Na2ThAs2 [P-3m1], neutral Th vacancy, 45-atom cell by DFT (LDA) -> net spin moment of the cell 0.000 μB, largest spin moment on one atom 0.000 μB